Computed values

| Compound | Symmetry | Method | Theoretical direct band gap [eV] |
|---|---|---|---|
| RbSnCl₂I | P1̄ | sX-LDA | 2.454 |
| Mg₃S₂Se | Cc | PBEsol | 2.932 |